{"formula": "ordered MoSe1.5Te0.5", "sg": "P-6m2", "case": "P3m1 order with 15% unlike pairs", "xc": "r2SCAN", "remark": "doubtful: it includes the strain energy of another functional's geometry", "energy relative to the P3m1 ordering with 6% unlike pairs [meV/atom]": 1.109}
{"formula": "ordered WSe1.5Te0.5", "sg": "P-3m1", "case": "P-3m1 order with 24% unlike pairs", "xc": "LDA", "remark": "doubtful: it includes the strain energy of another functional's geometry", "energy relative to the P3m1 ordering with 6% unlike pairs [meV/atom]": 0.949}